## α-cristobalite SiO2(101) with 4.9 Q³ silanols/nm², surface O atom (bonded to Si, and to Ta of the adsorbate; 0.1 Å above the adsorbate-free surface's top heavy atom) beside the adsorbed product of the step O-H* + Ta(NMe2)5 → O-Ta(NMe2)4* + HNMe2, areal coverage of 0.61 per square nanometer
r²SCAN ΔSCF on r²SCAN+rVV10 geometries results
remark: its lab check passed, but had no case like this; the product may have lower forms
core-level O 1s binding energy (from the vacuum level of the adsorbate-free surface, calibrated to one measured line): 536.01 eV
core-level O 1s binding-energy shift (relative to the substrate's own line): -1.96 eV
initial-state part of the O 1s shift (relative to the substrate's own line): -1.12 eV
final-state (screening) part of the O 1s shift (relative to the substrate's own line): -0.84 eV